Task: estimate the PBEsol result for TaNi6Ga (space group P4/mmm).
Answer: magnetization M 0.00 Bohr magnetons per atom